diffusion of the interstitial N along the Σ5 (310)[001] symmetric tilt grain boundary in θ-CuAl2 / PBEsol (remark: not checked against measurements) / migration barrier along [001]: 1.14 eV / migration barrier along [1-30]: 2.32 eV / lowest activation energy for migration along the boundary minus that in the bulk: -0.41 eV / migration barrier in the easiest direction minus the bulk's, plus the segregation energy: -0.56 eV